rev-vdW-DF2 predicts that scission of surface-bound Ru(CH3)F4 into surface-bound RuF4 and CH3 on Ru(0001) (remark: this method missed its lab check; further bonds break past the saddle) has an activation barrier from the adsorbed reactant of 0.23 eV. rev-vdW-DF2 gives the conversion of *cyclo[C(CH2CH3)(O)CHCHCHCH] to *EtCp and *O on the (111) facet of Ir (remark: this method missed its lab check) an activation barrier from the adsorbed reactant of 0.89 eV. r2SCAN+rVV10//rev-vdW-DF2 predicts that SiI3CH3* → SiI2CH3* + I* on C49 TiSi2(021) (Si-terminated, a < c < b setting) (remark: the same calculation in rev-vdW-DF2 missed its lab check) has an activation barrier from the adsorbed reactant of 0.10 eV and an energy of the transition state relative to the gas-phase reactant of -0.42 eV. r2SCAN+rVV10//rev-vdW-DF2 gives the reaction Ti(CH3C(CH2)CH3)I3* → TiI3* + CH3C(CH2)CH3* on Al-terminated γ-TiAl(110) (remark: the same calculation in rev-vdW-DF2 missed its lab check; the energy of spin polarization is rev-vdW-DF2's; only an estimate, as no saddle converged; the slab's lower magnetic state isn't used) an activation barrier from the adsorbed reactant of 0.28 eV. r2SCAN+rVV10//rev-vdW-DF2 gives CH2NH* → CHNH* + H* on Ni(111) (remark: the same calculation in rev-vdW-DF2 missed its lab check) an activation barrier from the adsorbed reactant of 0.29 eV and an energy of the transition state relative to the gas-phase reactant of -1.32 eV. r2SCAN+rVV10//rev-vdW-DF2 predicts that the reaction NHNH* → 2 NH* on N-terminated ε-TaN(10-11) (remark: the same calculation in rev-vdW-DF2 missed its lab check) has an activation barrier from the adsorbed reactant of 0.89 eV and an energy of the transition state relative to the gas-phase reactant of -4.04 eV. rev-vdW-DF2 predicts that CF3C(O)CC(O)O* → CF2C(O)CC(O)O* + F* on Cu(111) (remark: this method missed its lab check) has an activation barrier from the adsorbed reactant of 0.84 eV. optB88-vdW//rev-vdW-DF2 predicts that loss of one Cl atom from adsorbed Al(CH3)BrCl to the surface, forming Al(CH3)Br* and Cl*, on Al-terminated Al3Ti(110) (remark: the same calculation in rev-vdW-DF2 missed its lab check) has an activation barrier from the adsorbed reactant of 0.22 eV and an energy of the transition state relative to the gas-phase reactant of -1.58 eV. optB88-vdW//rev-vdW-DF2 predicts that the elementary step cyclo[C(CH2CH3)CH2CH2CHCHCH]* → cyclo[C(CH2CH3)CH2CHCHCHCH]* + H* on the Mo(111) surface (remark: the same calculation in rev-vdW-DF2 missed its lab check) has an activation barrier from the adsorbed reactant of 0.35 eV and an energy of the transition state relative to the gas-phase reactant of -2.12 eV. RPBE//rev-vdW-DF2 predicts that *CH3NCH → *CH2NCH + *H on the Hf/N-terminated HfN(100) facet (remark: the program warned about an electronic state) has an activation barrier from the adsorbed reactant of 1.39 eV. r2SCAN+rVV10//rev-vdW-DF2 gives loss of one Cl atom from adsorbed SiClF2 to the surface, forming SiF2* and Cl*, on Si-terminated NbSi2(10-12) (remark: the same calculation in rev-vdW-DF2 missed its lab check) an activation barrier from the adsorbed reactant of 0.17 eV. RPBE//rev-vdW-DF2 predicts that H transfer from adsorbed SiH3N(C(CH3)(NCH(CH3)2))(CH(CH3)2) to the Ni/Si-terminated NiSi(111) surface (forming SiH2N(C(CH3)(NCH(CH3)2))(CH(CH3)2)* and H*) (remark: the reactant is unbound in this method, so this means little) has an activation barrier from the adsorbed reactant of 0.35 eV. optB88-vdW//rev-vdW-DF2 gives the reaction Si2* → 2 Si* on Si-terminated IrSi(011) (axes b < a < c) (remark: the same calculation in rev-vdW-DF2 missed its lab check) an activation barrier from the adsorbed reactant of 0.16 eV. optB88-vdW//rev-vdW-DF2 gives the reaction dmap* → CH3N(CH3)CH2C(CH3)O* + H* on Si-terminated NiSi2(111) (dmap: 1-dimethylamino-2-propoxide) (remark: the same calculation in rev-vdW-DF2 missed its lab check; the barrier may be too low, as DFT didn't follow the whole path) an activation barrier from the adsorbed reactant of 1.58 eV. rev-vdW-DF2 predicts that *CH2C → *CHC + *H on the Al/Rh-terminated RhAl(110) facet (remark: this method missed its lab check) has an activation barrier from the adsorbed reactant of 0.96 eV. r2SCAN+rVV10//rev-vdW-DF2 gives the reaction SiBr* → Br* + Si* on Si-terminated hexagonal MoSi2(10-11) (remark: the same calculation in rev-vdW-DF2 missed its lab check) an activation barrier from the adsorbed reactant of 0.66 eV. RPBE//rev-vdW-DF2 predicts that the reaction HN(CH3)2* → N(CH3)2* + H* on Rh(111) has an activation barrier from the adsorbed reactant of 1.30 eV and an energy of the transition state relative to the gas-phase reactant of 0.88 eV. RPBE//rev-vdW-DF2 predicts that the dissociation of adsorbed CHCC into adsorbed CH and C2 on the Al-terminated Al3Ta(110) surface has an activation barrier from the adsorbed reactant of 2.07 eV. RPBE//rev-vdW-DF2 gives dissociation of adsorbed CN into C and N adatoms on the Si-terminated Mo5Si3(110) surface an activation barrier from the adsorbed reactant of 2.25 eV. r2SCAN+rVV10//rev-vdW-DF2 gives the reaction Mo(N(CH3)2)3* → Mo(N(CH3)2)2* + N(CH3)2* on Mo/N-terminated β-Mo2N(001) (remark: the same calculation in rev-vdW-DF2 missed its lab check; the program warned about an electronic state) an activation barrier from the adsorbed reactant of 0.90 eV. rev-vdW-DF2 predicts that the reaction Rh(Me-amd)(CO)* → Rh(CO)* + Me-amd* on Si-terminated MnP-type RhSi(011) (axes b < a < c) (Me-amd: N,N'-dimethylacetamidinate) (remark: this method missed its lab check) has an activation barrier from the adsorbed reactant of 0.40 eV. r2SCAN+rVV10//rev-vdW-DF2 predicts that the reaction Co(CH2CHCH2)* → Co(CH2CHCH)* + H* on Co/Si-terminated CoSi(100) (remark: the same calculation in rev-vdW-DF2 missed its lab check; the energy of spin polarization is rev-vdW-DF2's; the slab's lower magnetic state isn't used) has an activation barrier from the adsorbed reactant of 0.72 eV. RPBE//rev-vdW-DF2 predicts that the reaction tmeda* → CH3N(CH2)CH2CH2N(CH3)CH3* + H* on Al/Co-terminated CoAl(110) (tmeda: tetramethylethylenediamine) (remark: the reactant is unbound in this method, so this means little) has an activation barrier from the adsorbed reactant of 0.80 eV. rev-vdW-DF2 gives cyclo[CH(SiCl)CHCHCHCH]* -> (Cp)* + SiCl* on Co/Si-terminated CoSi2(110) (remark: this method missed its lab check) an activation barrier from the adsorbed reactant of 0.75 eV. optB88-vdW//rev-vdW-DF2 gives the reaction Al(N(CH3)2)(dmap)* → Al(N(CH3)2)* + dmap* on Al-terminated θ-CuAl2(001) (dmap: 1-dimethylamino-2-propoxide) (remark: the same calculation in rev-vdW-DF2 missed its lab check) an activation barrier from the adsorbed reactant of 1.44 eV. optB88-vdW//rev-vdW-DF2 predicts that the reaction SiHCl* → SiH* + Cl* on Si-terminated Mo3Si(110) (remark: the same calculation in rev-vdW-DF2 missed its lab check) has an activation barrier from the adsorbed reactant of 0.38 eV. RPBE//rev-vdW-DF2 gives the reaction Ti(NH3)Br3* → Ti(HBr)(NH2)Br2* on N/Ti-terminated TiN(100) (remark: further bonds break past the saddle) an activation barrier from the adsorbed reactant of 1.59 eV.